DFT results

monoclinic zirconia [P2$_{1}$/c], substitutional Y on the Zr site adjacent to substitutional N on the O site, charge -1, spin 1/2, on the O site with 4 Zr at a mean 2.21 Å, about C1 symmetry, nucleus: Zr with 6 O at 2.07 to 2.25 Å and 1 N at 2.25 Å, 2.25 Å from the atom with the most spin; DD-PBE0 on HSE06 geometries (remark: this charge is never the stable one; the isotropic part is numerically unsure by about 3 MHz; the isotropic part lacks core polarization); isotropic ⁹¹Zr HFCC 9.98 MHz